Computed values

With r2SCAN+rVV10, we obtain for AgCd2GaS4 (space group Pmn21) a flatness of the equilibrium shape of 1, a share of the equilibrium shape on its main form of face of 43 %, a mean surface energy of the equilibrium shape of 0.561 J/m² and a formation energy of a 5 nm particle of -0.596 eV per atom. Calculations on Ba11Sr4LuO16 (space group I4/mmm) with r2SCAN0 yield a formation energy of -2.79 eV/atom. Calculations on the MnPd5S (0 0 1) surface (space group P4/mmm) with the study of adsorption in HSE06 (starting from r2SCAN+rVV10's structures) yield an adsorption energy of CO by HSE06 of -1.40 eV. Calculations on a neutral Zn vacancy (VZn) in PtZn2Ga (space group P6_3/mmc) with DFT (r2SCAN) yield a change of the net moment by a vacancy of 0.00 μB. Calculations on KErTe2 (space group R-3m) with r2SCAN+rVV10 yield a bulk modulus of 33 GPa. Calculations on Ti2ZnSi4 (space group Cmcm) with DFT (r2SCAN) yield a calculated band gap of 0.00 eV. With r2SCAN+rVV10, we obtain for In5P3Te3 (space group Pc) a shear modulus of 23 GPa and a Young's modulus of 60 GPa. Calculations on Cu2Ni3Se8 (space group C2/m) with r2SCAN+rVV10 yield a calculated band gap of 0.00 eV. Calculations on Dy2Se2S (space group Immm) with hybrid DFT (HSE06) (remark: 4f levels left out) yield a calculated band gap of 1.75 eV. Calculations on YC (space group C2/m) with DFT (r2SCAN) yield a shear modulus of 40 GPa and a Young's modulus of 100 GPa. Calculations on HoSeBr (space group Pmmn) with hybrid DFT (HSE06) (remark: 4f levels left out) yield a calculated band gap of 3.20 eV. With DFT (r2SCAN), we obtain for dilute-limit Mo incorporation in Hf3BN2 (space group Immm) a heat of solution of Mo of 2.10 eV, a heat of solution of Mo at saturation of 2.23 eV and a change of volume by one atom of Mo of -3.5 Å³. Calculations on Y5Pt3 (space group P6_3/mcm) with DFT (r2SCAN) yield an elongation of the equilibrium shape of 1, a flatness of the equilibrium shape of 1.279, a share of the equilibrium shape on its main form of face of 28 %, a mean surface energy of the equilibrium shape of 1.08 J/m², a formation energy of a 5 nm particle of -0.848 eV per atom and a sphericity of the equilibrium shape of 0.97. When Hf (P63/mmc) is measured, the work function is 3.53 eV (thermionic). With DFT (r2SCAN), we obtain for the (11-23) surface of hcp Hf (space group P63/mmc) a work function of 3.35 eV. With RPBE, we obtain for the Gd3InN (1 0 0) surface (space group Pm-3m) (remark: on the Gd2N side of (100), next to Gd) an energy of N2's fragments side by side in RPBE of -2.80 eV. Calculations on the Cu2ZnGeTeS3 (0 0 1) surface (space group Cm) with DFT (r2SCAN) yield a surface energy of 0.42 J/m2.